Compound & Symmetry & Functional & Result \\
\hline
AcH₈Li₂Rh & P3̄m1 & r2SCAN & C11 102 GPa; C12 24.2 GPa; C13 17.3 GPa; C33 152 GPa; C44 27.8 GPa; C14 -0.4 GPa \\
Al₂FeO₆Sn & P1 & r2SCAN+U & C11 394 GPa; C12 168 GPa; C13 110 GPa; C22 378 GPa; C23 101 GPa; C33 313 GPa \\
Au₄Ba₅In & P4/mmm & r2SCAN & C11 54.1 GPa; C12 21.8 GPa; C13 24.1 GPa; C33 51.7 GPa; C44 14.3 GPa; C66 15.9 GPa \\
AlLa₂Si₃ & Imm2 & r2SCAN & C11 138 GPa; C12 49.4 GPa; C13 59.7 GPa; C22 102 GPa; C23 53.4 GPa; C33 177 GPa \\
MgO₉Zr₄ & C2/m & r2SCAN & C44 83.0 GPa; C55 96.8 GPa; C66 71.3 GPa; C15 -21.1 GPa; C25 -29.0 GPa; C35 15.2 GPa \\
GeNTi₆ & R3̄m & r2SCAN & C11 256 GPa; C12 107 GPa; C13 91.3 GPa; C33 242 GPa; C44 67.8 GPa; C14 20.1 GPa \\
Cr₅MoV₄ & P4/mmm & r2SCAN & C11 302 GPa; C12 60.2 GPa; C13 77.7 GPa; C33 294 GPa; C44 44.0 GPa; C66 57.0 GPa \\
AgCuHgSe₄Si & I4̄ & r2SCAN & C11 78.8 GPa; C12 52.5 GPa; C13 52.0 GPa; C33 70.9 GPa; C44 25.5 GPa; C66 26.9 GPa \\
SbZr₅ & Cmmm & r2SCAN & C44 46.1 GPa; C55 79.1 GPa; C66 45.2 GPa \\
HfRh₆Sc₅ & Cmmm & r2SCAN & C44 59.7 GPa; C55 59.4 GPa; C66 38.9 GPa \\
HfNa₂O₇Si₂ & P1̄ & r2SCAN & C44 46.6 GPa; C55 45.4 GPa; C66 61.2 GPa; C14 -27.5 GPa; C15 13.2 GPa; C16 11.0 GPa \\
Bi₂MgO₆Ru & P2₁/c & r2SCAN & C46 -0.1 GPa \\
Be₅Se₂Te₃ & I4̄m2 & r2SCAN & C11 136 GPa; C12 20.1 GPa; C13 43.3 GPa; C33 110 GPa; C44 57.5 GPa; C66 35.4 GPa \\
CaAuGaAl & C2/m & r2SCAN & C11 134 GPa; C12 52.1 GPa; C13 32.0 GPa; C22 150 GPa; C23 67.7 GPa; C33 119 GPa \\
MnO₄V & Imma & r2SCAN+U & C11 336 GPa; C12 176 GPa; C13 35.9 GPa; C22 415 GPa; C23 33.4 GPa; C33 135 GPa \\
In₂Ni₄Y₃ & C2/m & r2SCAN & C11 110 GPa; C12 74.2 GPa; C13 67.2 GPa; C22 147 GPa; C23 90.6 GPa; C33 132 GPa \\